DFT results

DD-PBE0 on HSE06 geometries predicts that a defect pair of a silicon vacancy and an interstitial oxygen atom in beta-silicon nitride (q = -3, S = 1/2, approximate Cs symmetry) has a net unpaired spin on all nitrogen atoms combined of 0.36 electrons, a net unpaired spin on all oxygen atoms combined of 0.61 electrons and a net unpaired spin on all silicon atoms combined of 0.04 electrons.